DFT results

## orthorhombic CoMnLa2Si6 (Amm2)
RPA@r2SCAN results
formation energy from the elements: -0.5 eV atom⁻¹

## BeZn4SeTe4 (Imm2)
MACE-MPA-0 (machine-learned potential) results
formation energy from the elements: -0.5 eV atom⁻¹

## orthorhombic Sn2ZnPbSe4 (Pmmm)
r2SCAN+rVV10 results
remark: doubtful: it includes the strain energy of another functional's geometry
formation energy from the elements: -0.5 eV atom⁻¹

## LuNiAs (P63/mmc)
DFT (PBEsol) results
formation energy from the elements: -1.0 eV atom⁻¹

## tetragonal Ag2PdZr (I4/mmm)
DFT (PBEsol) results
formation energy from the elements: -0.3 eV atom⁻¹

## monoclinic Lu3YSb2Se2 (Cm)
hybrid DFT (HSE06) results
formation energy from the elements: -1.5 eV atom⁻¹

## hexagonal Al3CdY3Ge2 (P-62m)
DFT (PBEsol) results
formation energy from the elements: -0.6 eV atom⁻¹

## rhombohedral AlZnCuBa (R3m)
SevenNet-0 (machine-learned potential) results
formation energy from the elements: -0.2 eV atom⁻¹

## cubic RuTiK2C6 (Fm-3m)
SevenNet-0 (machine-learned potential) results
formation energy from the elements: 1.4 eV atom⁻¹

## trigonal lithium aluminum telluride (P3m1)
RPA@r2SCAN results
formation energy from the elements: -0.8 eV atom⁻¹

## orthorhombic AuPdAgZr (Pmmm)
hybrid DFT (HSE06) results
formation energy from the elements: -0.3 eV atom⁻¹

## KIrTe2 (P-3m1)
DFT (PBEsol) results
formation energy from the elements: -0.5 eV atom⁻¹